DFT results

When Ba2SrBi2 (space group P-3m1) is calculated with PBEsol, the G_VRH is 11.26 GPa, the Hill Young's modulus EH is 29.61 GPa, the elastic constant C11 is 43.45 GPa, the elastic constant C12 is 24.05 GPa, the elastic constant C13 is 16.29 GPa and the elastic constant C33 is 41.33 GPa. We ran LDA on Mg2SeTe (space group P4/mmm) and found that its K0 is 61 GPa. When orthorhombic SrCuO2 (-2% biaxial strain in the (010) plane) is calculated with optPBE-vdW, the ΔE vs. the undeformed cell is 5.948 meV/atom and the average in-plane stress (σxx + σyy)/2 (tensile > 0) is -3.044 GPa. When Cd2STe (space group Pmn21) (at 0.5 GPa) is calculated with PBEsol, the average volume per atom is 28.7 Å3/atom.